First-principles data

uncovered Mo(110) compared with an OH/H₂O (3:1)-terminated GaN(0001) surface, one group per top Ga atom, initial uptake of MoCl5 with no inhibitor, precursor partial pressure 10 Pa
functional: transition-state theory on optB88-vdW//r2SCAN+rVV10 (no better than guessing on published processes)
remark: r2SCAN+rVV10 missed its lab check on sticking probabilities; first steps on ideal surfaces, not a film's selectivity; the slab has a lower form; this approach missed its lab check on selectivity; uptake on GaN is rough; uptake on Mo(110) may be too high
log10(R_Mo(110)/R_GaN) for uptake at 250 °C: 0.5
log10(R_Mo(110)/R_GaN) for uptake at 400 °C: 1.9
log10(R_Mo(110)/R_GaN) for uptake at 550 °C: 2.8